Computed values

Crystal	Symmetry	Functional	Result
cubic Na3AuO	Pm-3m	r2SCAN+rVV10	maximum phonon frequency ω_max at the Gamma point (no NAC) 391 cm-1; wavenumber of the most intense infrared absorption band 391 cm-1; IR intensity ratio I_max/ΣI 52 %; IR intensity of the strongest mode 859 km/mol per formula unit; total integrated infrared absorption intensity per unit volume 17.87 km/mol per Å³
rhombohedral NaAgTa2O6	R3	an optimally tuned hybrid (PBE-based)	optimally tuned short-range exact-exchange fraction 42.6 %; second central moment of the Wannier function used in the tuning procedure 0.72 Å²